With r²SCAN, we obtain for chlorine substituting for aluminum at an off-centre position in copper dialuminide (No. 140) (modelled in a 96-site supercell of the θ phase) (remark: not checked against measurements; the lone Cl has another site of nearly the same energy) a site-preference energy vs. off-center Cl in an Cu vacancy, Al-rich limit of 1.08 eV and a site preference energy relative to interstitial Cl, in the Al-rich limit of 0.20 eV.